With r2SCAN+rVV10, we obtain for parallel-stacked bilayer MoSe2 at the midpoint of the sliding path from AbA BcB to AbA CaC (anions in capital letters, lowest plane first, electric field D/ε0 applied along the stacking axis, positive bottom to top, atoms not allowed to move) (remark: not checked against measurements) a total energy referenced to the AbA BcB-stacked structure (both at -2 V/nm) of 15.62 meV per unit cell, a total energy referenced to the AbA BcB-stacked structure (both at -1 V/nm) of 15.38 meV per unit cell, a total energy referenced to the AbA BcB-stacked structure (both at -0.4 V/nm) of 15.23 meV per unit cell, a total energy referenced to the AbA BcB-stacked structure (both at 0 V/nm) of 15.13 meV per unit cell, a total energy referenced to the AbA BcB-stacked structure (both at 0.4 V/nm) of 15.03 meV per unit cell and a total energy referenced to the AbA BcB-stacked structure (both at 1 V/nm) of 14.88 meV per unit cell.